Compound; Space group; Theory; Remark; Result
Fe2NiPb2Ba2O8; I4/mmm, no. 139; r2SCAN+U+rVV10; -; "maximum on-site magnetic moment 3.59 Bohr magnetons; magnetization 0.00 T; absolute value of the spin polarization at EF 0.00 %; energy change from FM to the most stable non-FM ordering -74 meV per magnetic atom"
Bi4Fe2O9; P-421c; r2SCAN+U; -; "maximum on-site magnetic moment 2.60 Bohr magnetons; magnetization 0.00 T; energy change from FM to the most stable non-FM ordering -7 meV per magnetic atom"
CoGe7; Pmn21; DFT-r2SCAN; -; "maximum on-site magnetic moment 1.74 Bohr magnetons; magnetization 0.08 T; absolute value of the spin polarization at EF 30 %"
Sr4Ni2O7; C2/m; r2SCAN+U; the magnetic order is undecided; "maximum on-site magnetic moment 1.09 Bohr magnetons; magnetization 0.13 T; absolute value of the spin polarization at EF 13 %; energy change from FM to the most stable non-FM ordering 1 meV per magnetic atom"